Computed values

At the GAM level, a neutral Sb interstitial (Sb_i) in monoclinic In5GaP4Sb2 [Cm, no. 8] (36-atom host supercell, chemical potentials taken from the elemental phases) (remark: doubtful: it includes the strain energy of another functional's geometry) shows an E_form of 2.97 eV. At the r2SCAN level, tetragonal TiTaCo2(110) surface [P4/mmm, no. 123] (6.0-Å-thick slab) shows a surface energy σ of 2.44 J m-2. According to PBEsol, hexagonal UPdIn(10-10) surface [P-62m, no. 189] (6.2-Å-thick slab) has a total magnetic moment per atom of 0.99 μB/atom. According to PBEsol, a neutral Hf vacancy in HfTiC2 [P4/nmm] (32-atom cell) has a D(E) averaged from about 0.4 eV below to about 0.4 eV above E_F of 0.240 states/eV per atom.